Simulation summary

Calculations on the gas-phase dissociation In(tBu)3⁻ → In(tBu)2⁻ + tBu with ωB97M-V//ωB97X-D3(BJ) (remark: not checked against measurements) yield a dissociation energy at 0 K of 1.36 eV.
With r2SCAN+rVV10, we obtain for rock salt GaN with Sb on 8.33% of the cation sites (stress-free, one quasi-random Ga44Sb4N48 cell) a mean Bader charge of Ga of 1.71 e, a mean Bader charge of Sb of 1.80 e and a mean Bader charge of N of -1.72 e.